First-principles data

Formula  Symmetry  Method  Result
Ca$_2$Rh$_4$IrB$_4$  Fmmm, no. 69  DFT-r2SCAN  L* 76; a* 3; CIELAB b* 4; chroma (C*$_{ab}$) 5
Y$_3$Mg$_3$Cu$_2$Ga  P$\bar{6}$2m, no. 189  DFT-r2SCAN  V$_{zz}$ at the Y nucleus 3.12 ×10²¹ V/m²; asymmetry parameter of the electric field gradient at Y 0.16; V$_{zz}$ at the Mg nucleus 0.62 ×10²¹ V/m²; asymmetry parameter of the electric field gradient at Mg 0.06; absolute value of eQV_zz/h at the magnesium nucleus 2.96 MHz; highest Mg NQR frequency 0.888 MHz
Ti5Mn4In  P4/mmm  DFT-r2SCAN  C$_{abs}$/V of a small sphere in water (400–700 nm) 9.8 μm²/μm³; C$_{abs}$/V of a small sphere in water (700–1350 nm) 4.6 μm²/μm³
NaMo$_3$O$_4$(PO$_4$)$_3$  P$\bar{1}$, no. 2  r2SCAN+U  V$_{zz}$ at the Na nucleus -1.09 ×10²¹ V/m²; asymmetry parameter of the electric field gradient at Na 0.74; absolute value of eQV_zz/h at the sodium nucleus 2.73 MHz; highest Na NQR frequency 1.48 MHz